Simulation summary

Mn at the Cu(111)/α-quartz SiO2(0001) coincidence interface with O-terminated SiO2, most stable solute position, Γ = 1/0.66 atoms/nm², 4:1 interface supercell, twisted by 0°, SiO2 lattice strained 2.8% and 2.8% by r²SCAN (remark: an idealized interface, with no sites tried inside the SiO2) → shortest Mn-O distance from the solute 1.87 Å, shortest Mn-Cu distance from the solute 2.53 Å, net Bader charge of the Mn solute 1.32 e, Hirshfeld-partitioned magnetic moment of solute Mn 4.11 μB, V_Voronoi of the Mn solute 13.5 Å³